| formula | case | functional | remark | result |
|---|---|---|---|---|
| rutile TiO2 with 2 Ga for Ti and 1 O vacancy in 8 formula units | lowest arrangement found, (101) film clamped to the lattice of IrO2, space group P1, the ideal rutile cell's axes, single domain at 0 K and fixed strain | r2SCAN+rVV10 with PBEsol's Born charges and ε∞ | this method missed its lab check; for one orientation of the dopants; undoped rutile TiO2 comes out much too soft | orientationally averaged static dielectric constant 76.8; static out-of-plane permittivity 74.6; static relative permittivity along the a axis 101; static κ along the b axis 76.8; static k value in the c direction 52.5 |
| polar orthorhombic (Pca21) ZrO2 with Al on 12.5% of the cation sites, Ti on 6.25% of the cation sites and compensating vacancies on 3.12% of the O sites | stress-free, one quasi-random Zr26Al4Ti2O62 cell | DFT (PBEsol) | - | mean static relative permittivity at constant strain 26.6; static dielectric tensor component ε$_{11}$ at fixed strain, with 1 along the long axis a 21.7; ε$_{22}$^S (static) 28.5; polar-axis (c) static dielectric constant, strain-clamped 29.6 |
| Pca2₁ Hf$_{0.5}$Zr$_{0.5}$O$_2$ with 6.25% Er on cation sites, compensated by vacancies on 1.56% of O sites | (001)-oriented film at +2% biaxial strain, single Hf$_{15}$Zr$_{15}$Er$_2$O$_{63}$ special quasirandom structure | DFT (PBEsol) | not checked against measurements | mean static relative permittivity at constant strain 26.5; ε$_⊥$ (static, normal to the film plane, fixed strain) 27.2; one third of the trace of the optical dielectric tensor 5.24; static dielectric tensor component ε$_{11}$ at fixed strain, with 1 along the long axis a 22.5; ε$_{22}$^S (static) 29.9; polar-axis (c) static dielectric constant, strain-clamped 27.2 |
| t-Hf$_{0.5}$Zr$_{0.5}$O$_2$ (space group P42/nmc) co-doped with 3.12% Al and 3.12% Ga on cation sites plus 1.56% compensating V_O per O site | zero stress, one Hf$_{15}$Zr$_{15}$AlGaO$_{63}$ special quasirandom structure (SQS) | DFT-LDA | the same calculation in r2SCAN+rVV10 missed its lab check; the cell is held, and may deform if free; linear only in small fields | mean static relative permittivity at constant strain 40.8; smallest principal value of ε$_r$^S (static) 20.0; middle eigenvalue of the static dielectric tensor at fixed strain 46.3; largest principal static ε$_r$ at constant strain 56.0 |
| monoclinic P21/c Hf$_{0.5}$Zr$_{0.5}$O$_2$ co-doped with Al (12.5%) and W (6.25%) on the cation sublattice | zero stress, one Hf$_{13}$Zr$_{13}$Al$_4$W$_2$O$_{64}$ special quasirandom structure (SQS) | r2SCAN+rVV10 | - | mean static relative permittivity at constant strain 20.4; smallest principal value of ε$_r$^S (static) 15.5; middle eigenvalue of the static dielectric tensor at fixed strain 20.5; largest principal static ε$_r$ at constant strain 25.2 |
| polar orthorhombic (Pca21) Hf0.5Zr0.5O2 with Sr on 3.12% of the cation sites and compensating vacancies on 1.56% of the O sites | (001) film at 0% biaxial strain, one quasi-random Zr16Hf15SrO63 cell | r2SCAN meta-GGA | not checked against measurements | mean static relative permittivity at constant strain 23.9; ε$_⊥$ (static, normal to the film plane, fixed strain) 25.5; one third of the trace of the optical dielectric tensor 4.82; static dielectric tensor component ε$_{11}$ at fixed strain, with 1 along the long axis a 20.8; ε$_{22}$^S (static) 25.3; polar-axis (c) static dielectric constant, strain-clamped 25.5 |
| Ga-doped rutile TiO$_2$ with 2 Ga replacing Ti and 1 O vacancy per 16 formula units | most stable configuration found, fully relaxed cell, monoclinic Cm, parent rutile axes with a ≤ b, monodomain, constant strain, T = 0 K | DFT (PBEsol) | the same calculation in r2SCAN+rVV10 missed its lab check; functionals disagree on how polar it is; the cell is polar, so this may be a frozen ferroelectric's response; undoped rutile TiO2 comes out much too soft | orientationally averaged static dielectric constant 183; static relative permittivity along the a axis 155; static κ along the b axis 155; static k value in the c direction 241 |
| Lu-doped tetragonal (P42/nmc) ZrO$_2$ with Lu on 6.25% of cation sites and compensating vacancies on 1.56% of O sites | zero stress, one Zr$_{30}$Lu$_2$O$_{63}$ special quasirandom structure (SQS) | DFT (PBEsol) | the same calculation in r2SCAN+rVV10 missed its lab check | mean static relative permittivity at constant strain 43.6; smallest principal value of ε$_r$^S (static) 22.0; middle eigenvalue of the static dielectric tensor at fixed strain 53.8; largest principal static ε$_r$ at constant strain 55.0 |
| Be-doped rock-salt MgO (1 Be replacing Mg in 16 formula units) | (111) film clamped to the lattice of VN, space group Cm, pseudocubic axes a ≤ b ≤ c, single domain at 0 K and fixed strain | DFT-LDA | the same calculation in r2SCAN+rVV10 missed its lab check; r2SCAN+rVV10 misses the rise in permittivity seen in real (Be,Mg)O films | orientationally averaged static dielectric constant 9.45; static out-of-plane permittivity 10.2; static relative permittivity along the a axis 9.40; static κ along the b axis 9.40; static k value in the c direction 9.55 |
| Hf$_{0.5}$Zr$_{0.5}$O$_2$ in the monoclinic P21/c phase | Hf$_{16}$Zr$_{16}$O$_{64}$ SQS supercell, one configuration, matched to the polar phase's (011) plane at 0% biaxial strain, own lowest-energy orientation | DFT-LDA | not checked against measurements | mean static relative permittivity at constant strain 22.7; static permittivity normal to the film (at fixed strain, with its long axis at about 45° to the film's normal, its twofold axis in the film's plane and the normal within its acute angle) 19.4; one third of the trace of the optical dielectric tensor 5.15; smallest principal value of ε$_r$^S (static) 16.6; middle eigenvalue of the static dielectric tensor at fixed strain 23.9; largest principal static ε$_r$ at constant strain 27.6 |
| defective anatase TiO$_2$ (8 f.u. cell, 2 Ti → W, 1 Ti vacancy) | most stable ordering identified (P2), optimized at zero stress, undistorted anatase axes labeled so that a ≤ b, single-domain state at 0 K and fixed strain | DFT (PBEsol) | the same calculation in r2SCAN+rVV10 missed its lab check; the cell is polar, so this may be a frozen ferroelectric's response | orientationally averaged static dielectric constant 43.0; static relative permittivity along the a axis 54.1; static κ along the b axis 54.1; static k value in the c direction 20.9 |
| tetragonal (P42/nmc) Hf0.5Zr0.5O2 with uncompensated vacancies on 3.12% of the O sites | clamped to the polar phase's (111) plane at 0% biaxial strain, in its own lowest orientation, one quasi-random Hf16Zr16O62 cell | r2SCAN+rVV10 | this method missed its lab check | mean static relative permittivity at constant strain 60.2; clamped out-of-plane static dielectric constant, with the fourfold axis tilted about 55° from the normal 66.8; smallest principal value of ε$_r$^S (static) 18.0; middle eigenvalue of the static dielectric tensor at fixed strain 69.1; largest principal static ε$_r$ at constant strain 93.5 |
| t-Hf$_{0.5}$Zr$_{0.5}$O$_2$ (space group P42/nmc) co-doped with 3.12% La and 3.12% Y on cation sites plus 1.56% compensating V_O per O site | zero stress, one Hf$_{15}$Zr$_{15}$LaYO$_{63}$ special quasirandom structure (SQS) | DFT (PBEsol) | the same calculation in r2SCAN+rVV10 missed its lab check; the tetragonal cell is distorted, and is tetragonal only on average; the cell is held, and may deform if free; linear only in small fields; the atoms moved further after the cell was relaxed, which leaves some stress | mean static relative permittivity at constant strain 42.2; smallest principal value of ε$_r$^S (static) 22.3; middle eigenvalue of the static dielectric tensor at fixed strain 47.1; largest principal static ε$_r$ at constant strain 57.1 |
| monoclinic HfO$_2$, space group P21/c, doped with iron (6.25% of cation sites) and containing 1.56% compensating oxygen vacancies | zero stress, one Hf$_{30}$Fe$_2$O$_{63}$ special quasirandom structure (SQS) | r2SCAN meta-GGA | - | mean static relative permittivity at constant strain 18.0; smallest principal value of ε$_r$^S (static) 15.4; middle eigenvalue of the static dielectric tensor at fixed strain 18.7; largest principal static ε$_r$ at constant strain 20.0 |
| monoclinic HfO$_2$, space group P21/c, doped with strontium (9.38% of cation sites) and containing 4.69% compensating oxygen vacancies | zero stress, one Hf$_{29}$Sr$_3$O$_{61}$ special quasirandom structure (SQS) | HSE06 hybrid DFT | - | mean static relative permittivity at constant strain 17.1; smallest principal value of ε$_r$^S (static) 15.0; middle eigenvalue of the static dielectric tensor at fixed strain 17.5; largest principal static ε$_r$ at constant strain 18.9 |
| Ti-doped tetragonal Hf$_{0.5}$Zr$_{0.5}$O$_2$ (P42/nmc) with 3.12% of the cation sites substituted | zero stress, one Zr$_{16}$Hf$_{15}$TiO$_{64}$ special quasirandom structure (SQS) | HSE06 hybrid DFT | the same calculation in r2SCAN+rVV10 missed its lab check; functionals disagree widely | mean static relative permittivity at constant strain 61.1; smallest principal value of ε$_r$^S (static) 18.4; middle eigenvalue of the static dielectric tensor at fixed strain 79.3; largest principal static ε$_r$ at constant strain 85.6 |